Calculated properties

a ferroelectric o-phase (Pca21) Hf₀.₅Zr₀.₅O₂ (001) layer between two grounded Ag (110) contacts (idealized single-domain stack with sharp interfaces, ordered alloy film of 8 cation planes, its in-plane lattice imposed on cubic close-packed Ag, polarization taken as the change from cubic fluorite) was studied in r2SCAN+rVV10 (remark: not checked against measurements), where its minimum in-plane principal strain applied to the electrode to match the film (positive for tension) equals 4.9 % and its first principal strain ε_1 of the electrode lattice-matched to the film (tension positive) equals 6.8 %.

a shorted capacitor of monoclinic (P21/c) ZrO2 (001) between Ni(001) electrodes (thickness 8 cation planes, lattice fixed to that of the polar phase, twofold (a) axis along the long axis of the polar phase, fcc Ni electrodes matched to the film, abrupt single-domain) was studied in r2SCAN+rVV10 (remark: not checked against measurements), where its minimum in-plane principal strain applied to the electrode to match the film (positive for tension) equals -2.8 % and its first principal strain ε_1 of the electrode lattice-matched to the film (tension positive) equals 1.3 %.

Within r2SCAN+rVV10, a short-circuited SrRuO₃(001)/wurtzite GaN(0001)/SrRuO₃(001) capacitor with RuO₂-terminated electrodes (8 cation planes, cubic perovskite SrRuO₃ electrodes pseudomorphically strained to the film, single domain) (remark: not checked against measurements) is found to have a minimum in-plane principal strain applied to the electrode to match the film (positive for tension) of -0.6 % and a first principal strain ε_1 of the electrode lattice-matched to the film (tension positive) of 3.3 %.

a zero-bias junction of FE ZrO₂(001) (Pca2_1) with B-terminated TiB₂(0001) on both sides (8 cation layers, mismatch taken up by straining the AlB₂-type TiB₂, abrupt interfaces, no domain walls, P = 0 taken at cubic fluorite) was studied in r2SCAN+rVV10 (remark: not checked against measurements), where its minimum in-plane principal strain applied to the electrode to match the film (positive for tension) equals 0.4 % and its first principal strain ε_1 of the electrode lattice-matched to the film (tension positive) equals 0.6 %.